Computed values

| crystal | symmetry | method | result |
|---|---|---|---|
| C12H16Cl4N2Pd | C2/m | r²SCAN+rVV10 | electrons per atom (filled shells, N 2p) 3.4; band centre from the valence band top (filled shells, N 2p) -7.27 eV; electrons per atom (filled shells, H 1s) 0.6; band centre from the valence band top (filled shells, H 1s) -6.23 eV; electrons per atom (filled shells, Pd 4d) 8.8; band centre from the valence band top (filled shells, Pd 4d) -1.29 eV |
| Ca2 Pd2 Zn1 | C2/c | r²SCAN | interband ε2 (3 eV) 7.4; interband ε2 (5 eV) 4.1 |